Relaxed structures from a DFT study of O on As's site at the coherent twin boundary on (111) in GaAs (F-43m); a rotation twin

They can include metastable forms, forms that only their symmetry keeps from distorting, and reference structures, such as a clean host or a free molecule. Many lattices were held, and may come from another functional. Learned potentials proposed many of the starting structures, and made any amorphous part.

A periodic cell with the fault and a point defect at one site (119 As, 120 Ga and 1 O atoms, charge +1), relaxed in r2SCAN:
240
Lattice="12.0318 -6.9465 0 0 13.8931 0 0 0 32.7749" pbc="T T T"
Ga 10.06 -3.494 0.021
Ga 0.018 -0.005 0
Ga 2.017 3.459 0
Ga 6.02 3.457 0.002
Ga 2.021 10.423 0.002
As 8.047 -0.015 2.437
As 10.044 3.464 2.442
As 0.018 6.94 2.445
As 4.026 6.934 2.442
As 8.034 6.932 2.445
As 6.04 10.403 2.437
As 10.082 -3.507 2.498
As 0.023 -0.01 2.47
As 4.031 -0.014 2.452
As 6.017 3.448 2.471
As 2.024 3.456 2.47
As 2.026 10.429 2.471
Ga 6.044 -1.175 3.243
Ga 8.045 -4.646 3.258
Ga 10.05 -1.173 3.258
Ga 2.031 -1.142 3.3
Ga 4.009 2.283 3.3
Ga 8.042 2.3 3.251
Ga 2.021 5.781 3.258
Ga 6.029 5.772 3.259
Ga 10.04 5.777 3.258
Ga 4.033 9.25 3.251
Ga 0.019 9.257 3.259
Ga 0.066 2.276 3.355
As 8.045 -4.645 5.715
As 6.045 -1.176 5.694
As 10.048 -1.174 5.716
As 8.058 2.3 5.706
As 2.016 5.778 5.715
As 6.029 5.768 5.717
As 10.039 5.781 5.715
As 4.041 9.235 5.706
As 0.023 9.258 5.717
As 2.042 -1.165 5.787
As 4.034 2.284 5.786
As 0.126 2.241 5.871
Ga 10.058 -5.791 6.518
Ga 8.041 -2.329 6.527
Ga 6.069 1.131 6.523
Ga 10.057 1.146 6.534
Ga 0.015 4.603 6.518
Ga 4.018 4.624 6.538
Ga 8.037 4.614 6.529
Ga 2.027 8.097 6.529
Ga 6.04 8.082 6.533
Ga 4.058 11.542 6.523
Ga 0.009 11.572 6.538
Ga 2.161 1.066 6.845
O 2.445 0.902 8.837
As 4.043 -2.299 8.983
As 8.041 -2.33 9
As 6.016 1.118 8.983
As 10.037 1.21 9.002
As 3.943 4.503 8.995
As 8.018 4.629 8.999
As 0.006 4.692 8.993
As 2.004 8.104 9
As 5.975 8.065 9.002
As 9.976 8.065 8.993
As 0.074 11.697 8.996
Ga 2.131 -0.91 9.662
Ga 3.856 2.078 9.661
Ga 6.047 -1.179 9.829
Ga 10.005 -1.107 9.842
Ga 7.998 2.323 9.83
Ga 5.971 5.72 9.824
Ga 0.035 9.331 9.823
Ga 3.991 9.274 9.83
Ga 7.965 9.251 9.842
Ga 2.034 5.793 9.852
Ga 10.034 5.759 9.852
Ga 11.64 -4.407 9.974
As 2.008 -1.072 12.16
As 3.935 2.267 12.159
As 12.013 -4.623 12.329
As 6.003 -1.152 12.28
As 10.012 -1.136 12.287
As 7.997 2.316 12.274
As 12.019 2.342 12.268
As 1.994 5.805 12.289
As 5.985 5.784 12.268
As 10.005 5.787 12.289
As 3.996 9.279 12.274
As 7.993 9.261 12.287
Ga 5.956 3.452 13.03
Ga 1.992 10.478 13.03
Ga 5.994 -3.46 13.11
Ga 9.973 -3.445 13.12
Ga 3.993 0.008 13.103
Ga 7.996 0.008 13.11
Ga 12.021 0.023 13.1
Ga 2.016 3.49 13.087
Ga 10.003 3.472 13.105
Ga 7.993 6.941 13.101
Ga 12.021 6.924 13.087
Ga 3.998 6.964 13.105
As 12.026 -6.942 15.539
As 3.999 0.005 15.55
As 12.022 0.014 15.549
As 1.996 3.473 15.539
As 5.977 3.463 15.502
As 8.002 6.945 15.549
As 1.992 10.455 15.502
As 10.011 -3.467 15.564
As 8.008 0.007 15.558
As 10.01 3.475 15.552
As 3.999 6.957 15.552
As 6.001 10.425 15.558
Ga 7.988 4.621 16.348
Ga 1.995 8.134 16.348
Ga 8.001 -2.307 16.381
Ga 12.026 -2.306 16.364
Ga 1.997 1.16 16.372
Ga 6 1.165 16.37
Ga 10.014 1.162 16.378
Ga 3.998 4.635 16.365
Ga 12.019 4.636 16.365
Ga 6.004 8.11 16.379
Ga 10.013 8.1 16.364
Ga 3.994 11.584 16.37
As 8.013 -2.312 18.831
As 12.025 -2.312 18.818
As 1.996 1.161 18.824
As 6.005 1.163 18.823
As 10.019 1.161 18.829
As 4.002 4.633 18.818
As 8.003 4.627 18.807
As 12.024 4.635 18.818
As 1.998 8.119 18.808
As 6.008 8.107 18.829
As 10.018 8.105 18.818
As 3.999 11.582 18.823
Ga 12.023 -4.628 19.642
Ga 6.005 -1.154 19.644
Ga 10.021 -1.155 19.646
Ga 4.001 2.319 19.646
Ga 8.011 2.317 19.645
Ga 12.025 2.32 19.644
Ga 1.998 5.799 19.633
Ga 6.007 5.789 19.644
Ga 10.012 5.786 19.633
Ga 4.002 9.267 19.645
Ga 8.014 9.262 19.646
Ga 1.995 12.738 19.646
As 12.028 -4.63 22.096
As 2.001 -1.156 22.099
As 6.011 -1.157 22.098
As 10.025 -1.158 22.099
As 4.006 2.316 22.099
As 8.017 2.316 22.099
As 12.029 2.317 22.097
As 2.002 5.793 22.09
As 6.012 5.788 22.097
As 10.02 5.787 22.09
As 4.007 9.263 22.099
As 8.019 9.261 22.099
Ga 10.024 -3.474 22.924
Ga 4.007 0 22.926
Ga 8.018 -0.001 22.923
Ga 12.03 0.001 22.923
Ga 2.001 3.477 22.92
Ga 6.012 3.473 22.924
Ga 10.023 3.474 22.923
Ga 4.007 6.946 22.922
Ga 8.018 6.945 22.923
Ga 12.025 6.946 22.92
Ga 2.002 10.42 22.924
Ga 6.013 10.42 22.923
As 6.019 -3.475 25.394
As 10.029 -3.475 25.394
As 4.014 -0.003 25.396
As 8.024 -0.003 25.394
As 2.007 3.473 25.392
As 6.017 3.471 25.393
As 10.028 3.472 25.393
As 0.003 6.946 25.394
As 4.012 6.944 25.393
As 8.023 6.943 25.394
As 2.008 10.419 25.393
As 0 13.891 25.392
Ga 8.025 -4.634 26.214
Ga 2.008 -1.159 26.213
Ga 6.022 -1.161 26.219
Ga 10.031 -1.16 26.215
Ga 0.003 2.313 26.213
Ga 4.012 2.314 26.213
Ga 8.024 2.314 26.213
Ga 2.008 5.788 26.218
Ga 6.018 5.786 26.214
Ga 10.028 5.787 26.218
Ga 0.003 9.262 26.214
Ga 4.014 9.26 26.213
As 2.013 -1.162 28.671
As 6.029 -1.166 28.678
As 10.036 -1.164 28.672
As 0.007 2.31 28.671
As 4.017 2.31 28.671
As 8.027 2.31 28.67
As 2.012 5.786 28.677
As 6.02 5.782 28.671
As 10.031 5.783 28.677
As 0.008 9.26 28.671
As 4.018 9.258 28.67
As 8.03 9.255 28.672
Ga 10.036 -5.794 29.492
Ga 4.019 -2.32 29.488
Ga 8.038 -2.326 29.496
Ga 2.013 1.153 29.487
Ga 6.023 1.152 29.488
Ga 10.036 1.154 29.484
Ga 0.009 4.624 29.492
Ga 4.016 4.623 29.491
Ga 8.025 4.623 29.491
Ga 2.013 8.104 29.491
Ga 6.024 8.098 29.484
Ga 0.009 11.576 29.491
As 4.026 -2.323 31.949
As 2.018 1.149 31.949
As 6.029 1.146 31.949
As 10.041 1.151 31.942
As 6.028 8.093 31.942
As 8.051 -2.334 31.961
As 0.016 4.621 31.956
As 4.02 4.618 31.953
As 8.026 4.617 31.953
As 2.018 8.105 31.953
As 10.042 8.093 31.956
As 0.014 11.574 31.953
Ga 6.035 -3.485 32.755
Ga 4.023 -0.008 32.762
Ga 8.04 -0.012 32.755
Ga 10.04 3.466 32.758
Ga 0.015 6.941 32.76
Ga 4.023 6.937 32.758
Ga 8.033 6.935 32.76

A periodic cell with the fault and a point defect at one site (119 As, 120 Ga and 1 O atoms, charge +1), relaxed in r2SCAN:
240
Lattice="12.0318 -6.9465 0 0 13.8931 0 0 0 32.7749" pbc="T T T"
As 6.023 -3.477 2.445
As 10.032 -3.475 2.444
As 0.006 -0.002 2.445
As 4.016 -0.003 2.445
As 2.01 3.471 2.445
As 6.02 3.47 2.446
As 10.032 3.471 2.445
As 0.006 6.946 2.446
As 8.026 6.944 2.444
As 2.011 10.418 2.445
As 8.029 -0.001 2.453
As 4.016 6.942 2.453
Ga 8.03 -4.635 3.262
Ga 2.012 -1.16 3.262
Ga 6.022 -1.161 3.262
Ga 10.037 -1.162 3.266
Ga 0.006 2.313 3.26
Ga 4.015 2.312 3.263
Ga 8.028 2.317 3.268
Ga 2.008 5.784 3.268
Ga 6.026 5.783 3.266
Ga 10.033 5.787 3.26
Ga 0.006 9.262 3.263
Ga 4.017 9.261 3.262
As 8.037 -4.639 5.721
As 2.015 -1.163 5.722
As 6.025 -1.163 5.721
As 10.046 -1.168 5.727
As 0.011 2.307 5.72
As 4.019 2.309 5.722
As 8.035 2.317 5.729
As 2.011 5.778 5.729
As 6.036 5.779 5.727
As 10.041 5.785 5.72
As 0.011 9.259 5.722
As 4.021 9.259 5.721
Ga 10.045 -5.798 6.547
Ga 4.018 -2.319 6.548
Ga 8.035 -2.321 6.533
Ga 10.04 1.149 6.54
Ga 2.014 1.151 6.545
Ga 6.029 1.154 6.538
Ga 4.026 4.626 6.54
Ga 2.016 8.097 6.538
Ga 6.029 8.098 6.533
Ga 0.011 11.576 6.545
Ga 0.013 4.609 6.566
Ga 8.049 4.633 6.566
As 10.046 -5.799 9.029
As 4.018 -2.319 9.027
As 8.039 -2.324 9.005
As 2.022 1.149 9.024
As 10.046 1.143 9.012
As 6.035 1.154 9.01
As 4.033 4.622 9.012
As 2.018 8.09 9.01
As 6.033 8.094 9.005
As 0.017 11.568 9.024
As 0.018 4.585 9.054
As 8.071 4.639 9.054
Ga 8.033 -4.638 9.818
Ga 2.006 -1.158 9.844
Ga 6.036 -1.165 9.817
Ga 10.045 -1.174 9.827
Ga 4.03 2.309 9.831
Ga 8.043 2.308 9.827
Ga 2.023 5.773 9.826
Ga 6.039 5.781 9.827
Ga 0.016 9.248 9.831
Ga 4.027 9.249 9.817
Ga 0.017 2.257 9.897
Ga 10.085 5.803 9.897
As 8.03 -4.636 12.275
As 2.037 -1.176 12.318
As 6.051 -1.169 12.272
As 10.052 -1.175 12.285
As 4.021 2.306 12.286
As 8.04 2.305 12.282
As 2.024 5.779 12.282
As 6.044 5.776 12.285
As 4.038 9.238 12.272
As 0.014 9.258 12.286
As 0.025 2.226 12.4
As 10.117 5.812 12.399
Ga 6.026 -3.479 13.092
Ga 10.04 -3.498 13.076
Ga 4.052 -0.018 13.082
Ga 8.046 -0.009 13.096
Ga 2.013 3.47 13.1
Ga 6.03 3.458 13.09
Ga 10.033 3.469 13.1
Ga 0.02 6.942 13.09
Ga 4.031 6.929 13.096
Ga 8.05 6.947 13.076
Ga 2.042 10.393 13.082
Ga 0.125 -0.072 13.399
O 0.395 -0.228 15.396
As 6.023 -3.477 15.55
As 10.021 -3.415 15.539
As 3.992 -0.025 15.529
As 12.023 0.003 15.547
As 1.941 3.357 15.545
As 6.009 3.479 15.547
As 10.095 3.588 15.545
As 7.969 6.922 15.539
As 2.018 10.449 15.529
As 8.023 0.055 15.551
As 3.965 6.917 15.551
Ga 1.831 0.934 16.213
Ga 0.107 11.84 16.212
Ga 4.025 -2.324 16.368
Ga 7.99 -2.261 16.389
Ga 5.982 1.172 16.375
Ga 10.054 1.227 16.374
Ga 0.019 4.636 16.39
Ga 3.964 4.572 16.374
Ga 8.026 4.611 16.39
Ga 1.976 8.126 16.375
Ga 5.954 8.104 16.388
Ga 9.647 -5.57 16.524
As 1.922 1.117 18.71
As 12.026 4.723 18.71
As 3.989 -2.303 18.822
As 8 -2.289 18.835
As 12.014 -2.295 18.832
As 5.985 1.164 18.821
As 10.007 1.186 18.819
As 3.976 4.633 18.819
As 7.994 4.636 18.832
As 1.984 8.127 18.821
As 5.982 8.109 18.835
As 10.004 -5.776 18.881
Ga 10.01 -1.131 19.649
Ga 0.005 2.34 19.638
Ga 3.946 2.301 19.579
Ga 12.012 2.378 19.579
Ga 5.985 5.789 19.649
Ga 10.008 5.771 19.638
Ga 7.961 -4.597 19.668
Ga 1.981 -1.144 19.651
Ga 5.983 -1.145 19.655
Ga 7.991 2.321 19.651
Ga 1.985 5.811 19.65
Ga 3.983 9.283 19.655
As 3.966 2.311 22.05
As 12.013 2.356 22.05
As 8.001 -4.62 22.11
As 12.017 -4.626 22.087
As 1.988 -1.148 22.096
As 5.996 -1.146 22.102
As 10.01 -1.139 22.095
As 7.999 2.323 22.097
As 1.987 5.804 22.096
As 5.992 5.793 22.095
As 10.014 5.798 22.087
As 3.99 9.274 22.102
Ga 12.017 -6.939 22.924
Ga 5.99 -3.459 22.932
Ga 10.016 -3.459 22.918
Ga 3.989 0.013 22.922
Ga 8.001 0.009 22.927
Ga 12.015 0.034 22.9
Ga 1.986 3.484 22.918
Ga 5.978 3.47 22.9
Ga 10.008 3.484 22.918
Ga 8.002 6.948 22.918
Ga 3.992 6.958 22.927
Ga 1.983 10.431 22.922
As 12.019 -6.939 25.389
As 6.003 -3.466 25.395
As 10.017 -3.465 25.385
As 3.997 0.009 25.388
As 8.009 0.006 25.391
As 12.02 0.018 25.372
As 1.993 3.481 25.384
As 5.995 3.475 25.372
As 10.014 3.48 25.384
As 3.999 6.954 25.39
As 8.009 6.951 25.385
As 1.991 10.428 25.388
Ga 8.012 -4.625 26.211
Ga 12.022 -4.623 26.211
Ga 1.994 -1.151 26.212
Ga 6.003 -1.149 26.214
Ga 10.02 -1.147 26.206
Ga 3.997 2.323 26.214
Ga 8.005 2.324 26.205
Ga 12.019 2.325 26.214
Ga 1.99 5.799 26.205
Ga 6.004 5.79 26.206
Ga 10.015 5.794 26.211
Ga 3.997 9.269 26.214
As 8.015 -4.628 28.665
As 12.025 -4.627 28.665
As 1.999 -1.154 28.666
As 6.009 -1.153 28.667
As 10.022 -1.153 28.661
As 4.004 2.32 28.667
As 8.013 2.32 28.661
As 12.024 2.319 28.667
As 1.997 5.793 28.661
As 6.009 5.79 28.661
As 10.019 5.792 28.665
As 4.003 9.266 28.667
Ga 10.021 -5.786 29.485
Ga 4.005 -2.312 29.487
Ga 8.017 -2.311 29.483
Ga 12.026 -2.311 29.485
Ga 1.999 1.161 29.486
Ga 6.011 1.162 29.487
Ga 10.019 1.161 29.484
Ga 4.004 4.636 29.484
Ga 8.015 4.634 29.485
Ga 12.026 4.635 29.486
Ga 1.999 8.107 29.487
Ga 6.01 8.106 29.484
As 10.026 -5.788 31.942
As 4.011 -2.315 31.944
As 8.022 -2.313 31.942
As 2.005 1.159 31.943
As 6.017 1.158 31.944
As 10.025 1.159 31.942
As 0 4.633 31.942
As 4.01 4.633 31.942
As 8.02 4.631 31.942
As 2.006 8.104 31.944
As 6.015 8.104 31.942
As -0.001 11.578 31.943
Ga 6.018 -3.473 32.761
Ga 10.027 -3.472 32.76
Ga 0.001 0.001 32.761
Ga 4.011 0.001 32.761
Ga 8.023 0.001 32.766
Ga 2.006 3.474 32.761
Ga 6.016 3.474 32.762
Ga 10.026 3.474 32.761
Ga 0 6.948 32.762
Ga 4.011 6.946 32.767
Ga 8.022 6.947 32.76
Ga 2.006 10.42 32.761

A periodic cell with the fault and a point defect at one site (119 As, 120 Ga and 1 O atoms, charge +1), relaxed in r2SCAN:
240
Lattice="12.0318 -6.9465 0 0 13.8931 0 0 0 32.7749" pbc="T T T"
Ga 10.026 -3.489 0.001
Ga 3.996 -0.004 -0.002
Ga 1.997 3.459 -0.002
Ga 5.985 3.453 0.02
Ga 1.993 10.424 0.001
As 8.011 -0.014 2.443
As 12.019 -0.012 2.441
As 10.005 3.458 2.436
As 3.996 6.942 2.443
As 7.999 6.932 2.436
As 6.002 10.411 2.441
As 10.028 -3.497 2.47
As 3.991 -0.009 2.468
As 5.963 3.441 2.497
As 1.989 3.458 2.468
As 12.014 6.934 2.451
As 1.987 10.43 2.469
Ga 12.013 2.305 3.25
Ga 10.002 5.772 3.242
Ga 8.004 9.248 3.25
Ga 6.006 -1.168 3.257
Ga 10.017 -1.173 3.258
Ga 1.983 -1.141 3.298
Ga 0.005 2.284 3.298
Ga 8.001 2.302 3.257
Ga 1.994 5.782 3.257
Ga 5.996 5.775 3.257
Ga 3.995 9.258 3.257
Ga 3.948 2.277 3.353
As 6.006 -1.164 5.713
As 10.016 -1.177 5.716
As 8.001 2.303 5.714
As 12.005 2.29 5.705
As 1.997 5.78 5.713
As 5.998 5.774 5.714
As 10.001 5.772 5.693
As 7.988 9.248 5.705
As 3.991 9.259 5.715
As 12.012 -4.66 5.786
As 1.972 12.729 5.785
As 3.889 2.243 5.869
Ga 8.009 -2.331 6.528
Ga 12.028 -2.321 6.536
Ga 10.007 1.136 6.532
Ga 5.989 1.157 6.517
Ga 3.999 4.605 6.517
Ga 8.005 4.619 6.526
Ga 11.988 4.597 6.522
Ga 1.988 8.098 6.528
Ga 5.99 8.094 6.533
Ga 9.978 8.08 6.522
Ga 4.006 11.574 6.536
Ga 1.854 1.068 6.843
O 1.571 0.906 8.835
As 8.027 -2.316 8.998
As 3.94 -2.195 8.993
As 6.069 1.121 8.992
As 10.071 1.121 9.001
As 0.071 4.507 8.994
As 8.005 4.619 8.999
As 4.008 4.692 8.992
As 12.003 4.65 8.982
As 2.01 8.106 8.998
As 10.031 8.066 8.982
As 6.008 8.158 9.001
Ga 1.883 -0.907 9.659
Ga 0.157 2.081 9.661
Ga 8.047 -4.623 9.829
Ga 6.01 -1.186 9.85
Ga 10.073 -1.224 9.822
Ga 8.08 2.307 9.841
Ga 1.98 5.795 9.85
Ga 6.04 5.841 9.841
Ga 9.998 5.77 9.828
Ga 0.022 9.277 9.829
Ga 3.979 9.333 9.822
Ga 4.403 2.54 9.972
As 2.006 -1.069 12.157
As 0.079 2.269 12.158
As 8.049 -4.628 12.273
As 6.041 -1.158 12.288
As 10.061 -1.161 12.267
As 4.032 2.326 12.327
As 8.053 2.316 12.286
As 2.02 5.807 12.288
As 6.034 5.813 12.286
As 10.043 5.796 12.279
As 0.018 9.281 12.273
As 4.027 9.29 12.266
Ga 10.089 -3.493 13.029
Ga 2.021 10.48 13.029
Ga 6.042 -3.473 13.103
Ga 0.021 0.009 13.101
Ga 4.024 -0.02 13.085
Ga 8.052 -0.005 13.099
Ga 1.997 3.492 13.085
Ga 6.072 3.503 13.118
Ga 10.051 3.489 13.108
Ga 0.016 6.966 13.104
Ga 4.024 6.972 13.099
Ga 8.049 6.956 13.108
As 10.069 -3.481 15.5
As 0.015 0.006 15.548
As 4.02 0.006 15.537
As 8.044 0 15.547
As 2.018 3.475 15.537
As 4.024 6.963 15.547
As 2.021 10.457 15.5
As 6.036 -3.47 15.551
As 6.034 3.482 15.562
As 10.044 3.48 15.557
As 0.015 6.958 15.551
As 8.038 6.955 15.557
Ga 8.057 -2.324 16.347
Ga 2.018 8.136 16.347
Ga 10.045 -5.779 16.369
Ga 4.026 -2.309 16.363
Ga 2.017 1.162 16.37
Ga 6.032 1.155 16.362
Ga 10.042 1.165 16.377
Ga 0.016 4.637 16.363
Ga 4.019 4.643 16.362
Ga 8.043 4.641 16.38
Ga 6.032 8.11 16.377
Ga 0.02 11.586 16.369
As 10.04 -5.782 18.821
As 4.022 -2.31 18.817
As 8.043 -2.318 18.806
As 2.018 1.162 18.822
As 6.027 1.16 18.816
As 10.038 1.161 18.827
As 0.012 4.635 18.817
As 4.02 4.636 18.816
As 8.033 4.635 18.83
As 2.016 8.121 18.806
As 6.027 8.109 18.827
As 0.015 11.583 18.821
Ga 8.034 -4.628 19.644
Ga 2.018 -1.153 19.644
Ga 6.033 -1.159 19.631
Ga 10.038 -1.156 19.642
Ga 0.012 2.321 19.644
Ga 4.022 2.32 19.641
Ga 8.031 2.317 19.645
Ga 2.015 5.801 19.631
Ga 6.024 5.793 19.644
Ga 10.04 5.794 19.643
Ga 0.011 9.268 19.644
Ga 4.02 9.268 19.642
As 8.028 -4.63 22.097
As 2.013 -1.156 22.097
As 6.025 -1.158 22.088
As 10.033 -1.158 22.096
As 0.007 2.317 22.097
As 4.017 2.317 22.095
As 8.026 2.316 22.098
As 2.011 5.794 22.088
As 6.02 5.79 22.098
As 10.034 5.791 22.097
As 0.007 9.264 22.097
As 4.016 9.265 22.096
Ga 6.021 -3.472 22.921
Ga 10.032 -3.473 22.923
Ga 0.006 0.001 22.924
Ga 4.019 0 22.919
Ga 8.026 -0.001 22.922
Ga 2.011 3.478 22.919
Ga 6.021 3.474 22.923
Ga 10.031 3.474 22.922
Ga 0.006 6.947 22.921
Ga 4.014 6.949 22.922
Ga 8.026 6.947 22.922
Ga 2.011 10.421 22.923
As 6.017 -3.474 25.392
As 10.028 -3.476 25.392
As 4.013 -0.002 25.391
As 8.022 -0.003 25.393
As 2.007 3.474 25.391
As 6.016 3.471 25.392
As 10.026 3.471 25.393
As 0.001 6.945 25.392
As 4.01 6.946 25.393
As 8.021 6.944 25.393
As 2.005 10.419 25.392
As -0.001 13.891 25.395
Ga 2.006 -1.159 26.212
Ga 6.017 -1.16 26.216
Ga 10.028 -1.161 26.213
Ga 0.001 2.314 26.212
Ga 4.011 2.314 26.212
Ga 8.02 2.313 26.213
Ga 2.006 5.788 26.216
Ga 6.015 5.787 26.213
Ga 10.024 5.786 26.217
Ga 0 9.261 26.212
Ga 4.01 9.262 26.213
Ga 8.022 9.26 26.212
As 12.028 -4.637 28.669
As 6.013 -1.163 28.675
As 10.024 -1.165 28.67
As 4.006 2.31 28.67
As 8.014 2.309 28.671
As 12.027 2.312 28.669
As 2.001 5.786 28.675
As 6.008 5.783 28.671
As 10.016 5.781 28.677
As 4.005 9.261 28.67
As 8.017 9.257 28.669
As 2 12.731 28.669
Ga 8.02 -2.323 29.49
Ga 12.029 -2.323 29.49
Ga 2.001 1.153 29.486
Ga 6.009 1.153 29.491
Ga 10.022 1.151 29.483
Ga 4.005 4.624 29.491
Ga 8.007 4.621 29.495
Ga 12.026 4.627 29.486
Ga 2 8.105 29.49
Ga 6.009 8.1 29.483
Ga 10.022 8.099 29.486
Ga 4.004 11.576 29.49
As 1.995 1.15 31.948
As 10.017 1.147 31.941
As 12.019 4.624 31.947
As 6.004 8.098 31.941
As 10.016 8.094 31.947
As 8.02 -2.329 31.952
As 12.026 -2.327 31.952
As 6.003 1.147 31.954
As 3.997 4.622 31.954
As 7.994 4.613 31.959
As 1.995 8.106 31.952
As 3.999 11.575 31.952
Ga 8.013 -0.011 32.759
Ga 12.023 -0.008 32.757
Ga 10.011 3.462 32.754
Ga 3.999 6.942 32.759
Ga 8.006 6.935 32.754
Ga 12.022 6.939 32.761
Ga 6.006 10.413 32.757
